First-principles data

| Formula | Symmetry | Method | Volume [Å³/atom] |
|---|---|---|---|
| tetragonal Mg14CdZnO16 | P4/mmm | HSE06 | 9.6 |